Simulation summary

HSE gives BaPt2As [I-42d] an atomic volume of 28 Å³ per atom. GGA-PBEsol predicts that Ta3Co2In3 [P-62m] (remark: without LO-TO splitting) has a highest optical phonon frequency at Γ of 202 1/cm. rSCAN gives NiSn2 [Fm-3m] a DOS within ~0.2 eV of E_F of 0.375 states/eV per atom and a mean magnitude of the group velocity on the Fermi surface of 8.715 10⁵ m/s. PBEsol+DMFT gives LaRuBN [P4/nmm] a highest long-lived on-site d-electron moment in the paramagnetic (PM) phase of 0.143 Bohr magnetons, a max. instantaneous d moment of 1.530 Bohr magnetons and a m*/m_band of 1.151. r²SCAN gives W2MoGeC4 [P3m1] (on the lattice of W2MoSiC4) a lowest zone-center optical phonon frequency (negative if imaginary) of 48.81 1/cm. HISS predicts that Ag6TeS6 [R-3m] has a calculated E_g of 0.0 eV. LAK predicts that NiAu2Zn [Fm-3m] has an atomic volume of 16 Å³ per atom. r²SCAN predicts that Ca2OTe [I-42d] (on the lattice of Cd2OTe) has an average nearest-neighbor distance ⟨d_NN⟩ of 2.360 Å and a ⟨d_NN⟩ (Ca site, 2-fold coordination) of 2.166 Å. GGA-PBEsol gives Al5PAsSb3 [Imm2] a directionally averaged hole effective mass (harmonic mean) of 0.216 mₑ, a G_VRH of 32.77 GPa, a Young's modulus (Voigt–Reuss–Hill average) of 83.65 GPa, a Hill-averaged Poisson ratio of 0.276 and a calculated Vickers hardness (empirical relation) of 4.949 GPa. LDA gives HfZr3S2Se4Te2 [Cm] a DOS within ~0.4 eV of E_F of 0.180 states/eV per atom. HSE predicts that RbCu3SSe [P3m1] has a calculated minimum vertical band gap of 2.895 eV. GLLB-SC gives strontium metasilicate (SrSiO3) [Pm-3m] (-0.8% uniaxial strain along [110]) a calculated minimum vertical band gap of 6.551 eV. r²SCAN gives GaAl3P2Sb2 [R3m] (+1.2% shear strain between [11-20] and [1-100]) (remark: without LO-TO splitting) a highest optical phonon frequency at Γ of 435 1/cm. r²SCAN predicts that Mo2GaC [P-6m2] has an atomic volume of 13 Å³ per atom. GGA-PBEsol gives Sc2PBi [P63/mmc] (at 1.5 GPa) a DOS within ~0.2 eV of E_F of 0.653 states/eV per atom. r²SCAN gives NaRuPb2O6 [R3] a DOS within ~0.2 eV of E_F of 0.245 states/eV per atom, a spin polarization ratio near the Fermi energy of -49.12 % and a largest local spin magnetic moment μ_spin of 1.220 Bohr magnetons. GGA-PBEsol predicts that Sr3AsSb [Pmmn] has a polycrystalline transverse sound velocity of 2.161 km s⁻¹ and a Debye temperature derived from elastic moduli of 219.8 K. BEEF-vdW gives Ba3In2O6 [I4/mmm] (+4.5% shear strain between [110] and [001]) a strain energy of 4.271 meV/atom and a shear stress τ of 1.675 GPa. BEEF-vdW gives ZrTi2ZnIn2 [I4/mmm] an enthalpy of formation of -0.2 eV atom⁻¹. r2SCAN+D3(BJ) predicts that ordered Sc0.8In0.2N [Immm] has a directionally averaged hole effective mass (harmonic mean) of 0.490 mₑ. WC gives SrMgPd2Ga [I-4m2] a DOS within ~0.2 eV of E_F of 0.460 states/eV per atom. GGA-PBEsol predicts that Ti2MoZr6N3 [C2/m] has a bulk modulus of 153 GPa. HSE predicts that TaHf4VC3 [P3m1] (on the lattice of TaNb4VC3) (remark: doubtful) has a DOS within ~0.2 eV of E_F of 0.620 states/eV per atom. r²SCAN gives Mg3ZnSi2O8 [Cm] (+1% uniaxial strain along [001]) a strain energy of 0.838 meV/atom and a uniaxial normal stress (compression negative) of 3.056 GPa. SG4 predicts that Hf2C [P-31m] has a lowest zone-center optical phonon frequency (negative if imaginary) of 67.01 1/cm. AM05 gives Ga4AlP3As2 [Imm2] an enthalpy of formation of -0.4 eV atom⁻¹. r²SCAN predicts that Cs3TaS2Se2 [Fmm2] (+2% biaxial strain in the (001) plane, other dimensions held) has a strain energy of 3.668 meV/atom and an average in-plane stress (σ_xx + σ_yy)/2 (tensile > 0) of 0.704 GPa. r²SCAN predicts that Cs2MoO2S2 [C2/c] (-2.4% biaxial strain in the (001) plane) has a static ε_r of 6. PET-OMat-S (machine-learned potential) gives AgCa2Br5 [C2/c] (remark: without LO-TO splitting) a highest optical phonon frequency at Γ of 191 1/cm. LDA gives Ti2Pd2GeSi [R3m] a calculated E_g of 0.8 eV. GFN1-xTB (tight binding) gives Ge8SiC [Imm2] (-1.2% biaxial strain in the (001) plane) an atomic volume of 21 Å³ per atom. r²SCAN predicts that zircon-type titanium orthosilicate has a G_VRH of 111.7 GPa, a Young's modulus (Voigt–Reuss–Hill average) of 291.1 GPa, an elastic stiffness constant C11 of 428.9 GPa, an elastic stiffness constant C12 of 100.6 GPa, an elastic stiffness constant C13 of 184.7 GPa and an elastic stiffness constant C33 of 433.5 GPa.